First-principles data

Formula & System & Functional & Remark & Result \\
\hline
CH$_3$C(C)CH$_2$* → CH$_3$C(C)CH* + H* on Ru(10$\bar{1}$5) & - & harmonic transition-state theory on RPBE//rev-vdW-DF2 & - & log10 of the forward rate constant in s⁻¹ at 200 °C 11.2; log10 of the forward rate constant in s⁻¹ at 300 °C 11.6; log10 of the forward rate constant in s⁻¹ at 400 °C 11.9; lg(k$_{rev}$/s⁻¹) at 300 °C, site-normalised, unit coverages 7.0 \\
Co(tmeda) adsorbed on Al/Co-terminated CoAl(110) & tmeda: tetramethylethylenediamine & RPBE//rev-vdW-DF2 & the same calculation in rev-vdW-DF2 missed its lab check; may include the slab's own magnetism & formation energy w.r.t. Co(s) + CH$_4$(g) + NH$_3$(g) + H$_2$(g) 6.94 eV \\